First-principles data

According to r²SCAN+U+rVV10, monoclinic I4KMnRb [P2_1/m, No. 11] has a number of electrons in occupied 4p states per Rb atom of 6.0, a Rb 4p-band center vs. VBM (occupied states) of -10.11 eV, a number of electrons in occupied 3p states per K atom of 6.0, a K 3p-band center vs. VBM (occupied states) of -12.90 eV, a number of electrons in occupied 3d states per Mn atom of 5.3 and a Mn 3d-band center vs. VBM (occupied states) of -3.48 eV. According to r²SCAN+rVV10, inverse perovskite InLa3N has a number of electrons in occupied 5d states per La atom of 1.9, an E_F-referenced center of mass of the occupied La 5d partial DOS of -1.70 eV, a number of electrons in occupied 4f states per La atom of 0.2, an E_F-referenced center of mass of the occupied La 4f partial DOS of -1.91 eV, a number of electrons in occupied 5s states per In atom of 1.2 and an E_F-referenced center of mass of the occupied In 5s partial DOS of -5.13 eV.